Calculated properties

formula & space group & case & method & result \\
\hline
H at the (10-12)[1-210] symmetric tilt grain boundary in hcp Ru & - & interstitial, 5.84 solute atoms per nm² & r²SCAN & nearest-neighbor H-Ru distance (shortest) 1.91 Å; Q$_{Bader}$ of solute H -0.23 e; GB expansion along the plane normal, referenced to the clean GB 0.08 Å \\
RuAl & Pm$\bar{3}$m & H hopping between interstitial positions, at the highest saddle for diffusion in three dimensions, H next to 3 Ru and 2 Al & r²SCAN & shortest H-Ru interatomic distance 1.69 Å; shortest H-Al interatomic distance 1.77 Å; distance from H to the nearest ideal Al lattice site 1.55 Å; H jump distance 1.20 Å \\